| Crystal | Symmetry | Case | Theory | Remark | Result |
|---|---|---|---|---|---|
| Hg₂AsF | R3m | at 2 gigapascals | DFT-PBE | - | volume 25 Å³ per atom |
| SiGe | I4̄m2 | - | DFT-PBE | - | computed smallest direct gap 0.419 eV |
| PdNi6AgIn4 | Pmm2 | - | DFT-PBEsol | - | density of states within about 0.4 eV of the Fermi level 0.752 states/eV per atom |
| InAlGa2O6 | R3 | +3% uniaxial strain along [1-100] | GLLB-SC | doubtful | hole mass (harmonic mean over directions) 2.328 m_e |
| Zr₄VCr₂N₇ | C2/m | - | PW91 | - | density of states within about 0.4 eV of the Fermi level 0.404 states/eV per atom; spin polarisation near the Fermi level 28.96 %; largest spin moment on one atom 2.765 μB |
| fluorite-type germanium oxide | - | - | DFT-PBEsol | - | density of states at the Fermi level 0.031 states/eV per atom; energy relative to the P3221 structure 582.5 meV/atom |
| otavite (CdCO3) | R-3c | +1.5% biaxial strain in the (10-10) plane | HSE06@PBE | - | computed band gap 4.5 eV |
| TaWCo₆ | P6̄m2 | -1.2% axial strain in the [112̄0] direction | PET-MAD-S 1.6 (machine-learned potential) | - | volume 11 Å³ per atom |
| Li2MnCoAs2 | P-4m2 | - | MACE-MPA-0 (machine-learned potential) | - | volume 15 Å³ per atom |
| Co₂GeSi | P2₁/m | - | DFT (LDA) | - | density of states within about 0.2 eV of the Fermi level 0.694 states/eV per atom; spin polarisation near the Fermi level -5.01 %; largest spin moment on one atom 0.069 μB |
| SrCa₂F₆ | I4/mmm | - | DFT-PBE | - | bulk modulus 73 GPa |
| SbCrNbO₆ | P321 | - | PBE+U | - | lattice constant a 8.951 Å; lattice constant c 4.827 Å |